Computed values

crystal  space group  system  measured  method  remark  result
TiTaNi2Al4  Pmm2  -  -  DFT-HSE06  -  softest optical mode frequency at q = 0 (negative if unstable) 63.30 1/cm
Zr2VSi2  P4/mbm  -  -  SevenNet-0 (machine-learned potential)  without LO-TO splitting  highest optical phonon frequency at Γ 441 1/cm
Ba2TiGeO6  Fm-3m  -  -  DFT (LDA)  -  K_0 195 GPa
Cs2Ag2ZrS3Se  P1  -  -  MACE-MPA-0 (machine-learned potential)  -  E_form -1.0 eV atom⁻¹
Be2Sn2P3Sb  C2  on the lattice of Be2Sn2P3As  -  TPSSh  -  calculated VBM–CBM gap 0.8 eV
GaAl3BP5  R3m  -  -  DFT-PBEsol  without LO-TO splitting  highest optical phonon frequency at Γ 718 1/cm
GaIn3As2PSb  Cm  -  -  DFT (LDA)  without LO-TO splitting  highest optical phonon frequency at Γ 306 1/cm
Sr3SSe2  Immm  -  -  DFT-r2SCAN  -  calculated VBM–CBM gap 2.7 eV
hydrogen (H)  P6_3/mmc  at 2 GPa  H2 (solid, P63/mmc) at ambient pressure: band gap 15.0 eV (solid molecular hydrogen)  r2SCAN+D3(BJ)  doubtful: two programs disagree under rVV10  calculated VBM–CBM gap 7.7 eV
RbB2NbO6  R-3  -  -  DFT-r2SCAN  -  static relative permittivity 11
Pb4Cd2S3Se3  C2/m  -  -  DFT-PBEsol  -  K_0 61 GPa
InGa4As4Sb  Imm2  -  -  DFT (LDA)  -  mean atomic volume 25 A^3/atom